{"formula": "Cs2CdTe2", "sg": "Ibam", "xc": "r2SCANh", "calculated minimum vertical gap between the valence and conduction bands [eV]": 2.96, "mass per unit volume [g/cm^3]": 4.55, "ΔE vs. competing phases [meV atom⁻¹]": -46}
{"formula": "lithium gallium molybdenum oxide LiGaMo2O8", "sg": "P-1, triclinic", "case": "(10-1) face", "xc": "band alignment (HSE06, as a correction to r2SCAN+rVV10)", "remark": "about 0.5 eV more on a face of like energy", "hole barrier height Φh from CdTe (HSE06, most stable facet) [eV]": 3.48}